Crystal  Symmetry  System  Theory  Remark  Result
gas-phase reaction Hf(OMe)4 + H2S → Hf(OMe)3(SH) + MeOH  -  -  transition-state theory on PBE0-D3(BJ)  not checked against measurements; the saddle lies below the separated products; the barrier from the reactants' complex may be much higher  log10 of the rate per molecule in s⁻¹ under 100 Pa of the co-reactant (200 °C) 2.3; log10 of the rate per molecule in s⁻¹ under 100 Pa of the co-reactant (300 °C) 2.5; log10 of the rate per molecule in s⁻¹ under 100 Pa of the co-reactant (400 °C) 2.6
gaseous MoMe2⁻  -  sextet, anion of: dimethylmolybdenum  ωB97X-D3(BJ)  a ground state's spin is unsure  Hirshfeld charge on the Mo atom 0.05 e; Hirshfeld charge on each methyl ligand -0.52 e; Hirshfeld spin population on the Mo atom 4.69; Hirshfeld spin population on each methyl ligand 0.15
gaseous OsOF2  -  name: difluorooxoosmium  ωB97M-V//ωB97X-D3(BJ)  -  electronic energy of the triplet relative to the singlet 0.25 eV
amorphous In-Ga-Zn oxide (In:Ga:Zn = 5:1:6)  -  O atom (bonded to 2 In and 2 Zn; 2.40 Å from the defect) at an O vacancy holding two H (charge 0; as two H on metals; the missing O was bonded to 1 In, 1 Ga and 1 Zn; nearest metals Zn at 1.9 Å, Ga at 1.9 Å, In at 2.3 Å, Zn at 3.4 Å and Zn at 3.5 Å)  r2SCAN  such values missed their lab check; a learned potential made the glass  quadrupole coupling C_Q of ¹⁷O 3.95 MHz; field-gradient asymmetry η 0.19
SiMe3Cl adsorbed on 4H-SiC(0001), with one OH on each top Si atom  -  coverage 1.02 per nm², intact  HSE06-D3//r2SCAN+rVV10  not checked against measurements; an idealized termination  adsorption energy (negative if bound) -0.44 eV
bixbyite In2O3  Ia-3  Cu diffusing interstitially, path: the lowest for long-range travel, charge +1  PBEsol  not checked against measurements  lowest principal value of the saddle's elastic dipole less the ground state's orientation average (positive if it expands the crystal) -2.9 eV; middle principal value of the saddle's elastic dipole less the ground state's orientation average (positive if it expands the crystal) 0.1 eV; highest principal value of the saddle's elastic dipole less the ground state's orientation average (positive if it expands the crystal) 0.9 eV
N occupying the oxygen site in amorphous 5:1:3 In-Ga-Zn oxide  -  at an O site originally bonded to Ga at 1.85 Å, Zn at 1.94 Å, Zn at 1.95 Å  HSE06 (relaxed in HSE06)  a learned potential made the glass; not checked against measurements, and a related check on crystals missed; one site in one model  effective correlation energy U -0.03 eV
gas-phase dissociation SiH3(NEtMe) → SiH3 + NEtMe  -  -  ωB97M-V//ωB97X-D3(BJ)  not checked against measurements  bond dissociation energy at 0 K 3.80 eV
Mo(C6H6)2* → Mo(C6H6)* + C6H6* on Mo(110) with 1.7 C6H6/nm² preadsorbed  -  1.75 nm² cell  rev-vdW-DF2  DFT didn't follow the whole path  Mo-C distance in the transition state (breaking bond) 3.12 Å; magnitude of the transition state's imaginary frequency (rigid slab) 37 cm-1; net Bader charge on the adsorbate in the transition state -1.06 e
α-quartz SiO2  -  nearest-neighbor B(Si)–N(O) pair, charge 0, spin 1, about C1 symmetry, nucleus: B with 3 O at 1.42 to 1.43 Å and 1 N at 1.63 Å, part of the defect, 1.63 Å from the atom with the most spin  r2SCAN on HSE06 geometries  the ground state is unsure; HSE06, which gave the structure, may spread the hole too far  quadrupole coupling eQVzz/h of ¹¹B 1.32 MHz; net spin on the atom (in its Voronoi cell) -0.023 electrons
Ru  P63/mmc  Cd on Ru's site at the top of the slip by 1/3[-12-10] on (10-10)  RPBE on r2SCAN geometries  not checked against measurements; the reference site may not be converged  segregation energy (on the site nearest the fault plane, negative if bound) -0.698 eV
reaction [Zn(H2O)6]²⁺ + C2H3N ⇌ [Zn(C2H3N)(H2O)5]²⁺ + H2O in aqueous solution  -  ligand, in any protonation state: acetonitrile  ωB97M-V/SMD//B3LYP-D4 with 12 explicit outer waters plus a DLPNO-CCSD(T) correction found without them  the same calculation in ωB97M-V/SMD missed its lab check; the method's mean absolute error on like measurements is 2.3 log units  log10 of the binding constant at 25 °C 0.7